Simulation summary

amorphous In-Zn mixed oxide with a molar In-to-Zn ratio of 2:1, mean spectrum of 8 random O atoms, defect-free, melt-quenched sample 5, broadened by 1 eV, energy scale aligned to the experimental peak of ZnO
functional: r2SCAN with a full core hole
remark: not checked against measurements; a learned potential made the glass
peak cross-section of the O K-edge absorption (the only peak): 0.87 Mb

amorphous In-Ga mixed oxide with a molar In-to-Ga ratio of 1:5, O atom (neighbours Ga at 1.89 Å (which has 4 O), Ga at 1.92 Å (4 O), In at 2.25 Å (5 O), In at 2.53 Å (5 O); 2.51 Å from the defect) at an O vacancy (charge +2; the missing O was bonded to 1 In and 3 Ga; nearest metals In at 2.0 Å, Ga at 2.2 Å, Ga at 2.4 Å, Ga at 2.8 Å and Ga at 3.3 Å), 1 eV smearing, energy calibration from the experimental ZnO peak position
functional: r2SCAN with half a core hole
remark: not checked against measurements; a learned potential made the glass; includes a lasting rearrangement of the glass
peak cross-section of the O K-edge absorption (1st of 4 peaks): 1.16 Mb
peak cross-section of the O K-edge absorption (2nd of 4 peaks): 0.95 Mb
peak cross-section of the O K-edge absorption (3rd of 4 peaks): 0.87 Mb
peak cross-section of the O K-edge absorption (4th of 4 peaks): 0.70 Mb

a-InGaZnO4 (cooling rate 270 K/ps), O atom (neighbours Zn at 2.09 Å (which has 4 O), In at 2.11 Å (5 O), In at 2.19 Å (6 O), In at 2.22 Å (5 O); 2.65 Å from the defect) at an O vacancy (charge 0; the missing O was bonded to 2 In and 1 Ga; nearest metals Ga at 1.7 Å, In at 2.0 Å, In at 2.5 Å, Zn at 2.9 Å and In at 3.0 Å), 1 eV smearing, energy calibration from the experimental ZnO peak position
functional: r2SCAN with a full core hole
remark: not checked against measurements; a learned potential made the glass
peak cross-section of the O K-edge absorption (1st of 3 peaks): 0.86 Mb
peak cross-section of the O K-edge absorption (2nd of 3 peaks): 0.76 Mb
peak cross-section of the O K-edge absorption (3rd of 3 peaks): 0.80 Mb

amorphous Ga-Zn mixed oxide with a molar Ga-to-Zn ratio of 5:1, O atom (of a hydroxyl; neighbours Ga at 1.90 Å (which has 4 O), Ga at 1.90 Å (4 O); H at 0.969 Å; 0.97 Å from the defect) at interstitial H (charge +1; as a hydroxyl; nearest metals Ga at 2.5 Å, Ga at 2.5 Å, Ga at 2.8 Å, Zn at 3.1 Å and Zn at 3.3 Å), 1 eV smearing, energy calibration from the experimental ZnO peak position
functional: r2SCAN with a full core hole
remark: not checked against measurements; a learned potential made the glass
peak cross-section of the O K-edge absorption (1st of 2 peaks): 1.88 Mb
peak cross-section of the O K-edge absorption (2nd of 2 peaks): 1.08 Mb

amorphous In-Ga-Zn oxide (In:Ga:Zn = 2:3:1), O atom (neighbours Ga at 1.85 Å (which has 4 O), Ga at 1.95 Å (5 O), Ga at 1.96 Å (4 O)), defect-free, quenched sample 3, 1 eV broadening, energy scale calibrated to ZnO's measured peak
functional: r2SCAN with a full core hole
remark: not checked against measurements; a learned potential made the glass
peak cross-section of the O K-edge absorption (1st of 3 peaks): 1.10 Mb
peak cross-section of the O K-edge absorption (2nd of 3 peaks): 0.89 Mb
peak cross-section of the O K-edge absorption (3rd of 3 peaks): 0.68 Mb

amorphous Ga-Zn mixed oxide with a molar Ga-to-Zn ratio of 1:1, O atom (neighbours Ga at 1.90 Å (which has 4 O), Zn at 1.99 Å (4 O), Zn at 2.15 Å (5 O), Zn at 2.21 Å (4 O); 2.55 Å from the defect) at an O vacancy (charge 0; the missing O was bonded to 2 Ga and 1 Zn; nearest metals Zn at 1.5 Å, Ga at 1.6 Å, Ga at 2.5 Å, Zn at 3.0 Å and Ga at 3.3 Å), 1 eV smearing, energy calibration from the experimental ZnO peak position
functional: LAK with a full core hole on r2SCAN geometries
remark: not checked against measurements; a learned potential made the glass
peak cross-section of the O K-edge absorption (1st of 3 peaks): 1.12 Mb
peak cross-section of the O K-edge absorption (2nd of 3 peaks): 1.06 Mb
peak cross-section of the O K-edge absorption (3rd of 3 peaks): 0.46 Mb

amorphous Ga-Zn oxide (Ga:Zn = 2:1), O atom (neighbours Ga at 1.82 Å (which has 4 O), Ga at 1.89 Å (5 O), Zn at 2.09 Å (4 O)), defect-free, quenched sample 3, 1 eV broadening, energy scale calibrated to ZnO's measured peak
functional: r2SCAN with a full core hole
remark: not checked against measurements; a learned potential made the glass
peak cross-section of the O K-edge absorption (1st of 3 peaks): 1.11 Mb
peak cross-section of the O K-edge absorption (2nd of 3 peaks): 0.72 Mb
peak cross-section of the O K-edge absorption (3rd of 3 peaks): 0.52 Mb

amorphous In-Zn mixed oxide with a molar In-to-Zn ratio of 1:2, O atom (neighbours Zn at 1.98 Å (which has 4 O), Zn at 1.99 Å (4 O), Zn at 2.02 Å (4 O), In at 2.15 Å (5 O)), defect-free, melt-quenched sample 4, broadened by 1 eV, energy scale aligned to the experimental peak of ZnO
functional: r2SCAN with a full core hole
remark: not checked against measurements; a learned potential made the glass
peak cross-section of the O K-edge absorption (the only peak): 1.17 Mb